Calculated properties

IrYCa, film with its surfaces parallel to the (110) planes, about 7 Å thick, with La for the outermost Ca
functional: r²SCAN
density of states within about 0.2 eV of the Fermi level: 1.123 states/eV per atom

MnCrV4 (110) (space group P4/mmm), 8.1 Å film
functional: LDA
density of states within about 0.2 eV of the Fermi level: 1.081 states/eV per atom

WCr (space group Imma)
functional: HSE06
density of states within about 0.2 eV of the Fermi level: 0.366 states/eV per atom
mean Fermi velocity: 7.283 10⁵ m/s

NbPt4Pd2, (110) film, about 11 Å thick (on the ordered crystal's own axes), with Au for the outermost Pd
functional: LDA
density of states within about 0.2 eV of the Fermi level: 0.675 states/eV per atom

ScMnRh2 (space group Fm-3m), (110) surface, 8.7 Å film
functional: r²SCAN
density of states within about 0.2 eV of the Fermi level: 0.513 states/eV per atom
spin polarisation near the Fermi level: -16.03 %
largest spin moment on one atom: 4.270 μB

CuYSi (space group P-6m2)
functional: PBEsol
remark: doubtful: it relaxed to a cell whose proportions differ from the given one's by over 8%
density of states within about 0.2 eV of the Fermi level: 0.587 states/eV per atom
mean Fermi velocity: 4.846 10⁵ m/s

CuSrGe (11-20) (space group P63/mmc), 8.3 Å film
functional: PBEsol
density of states within about 0.2 eV of the Fermi level: 0.957 states/eV per atom

InNbS2, film with its surfaces parallel to the (11-20) planes, about 8 Å thick, with V for the outermost Nb
functional: HSE06
density of states within about 0.2 eV of the Fermi level: 0.152 states/eV per atom
spin polarisation near the Fermi level: 21.53 %
largest spin moment on one atom: 1.876 μB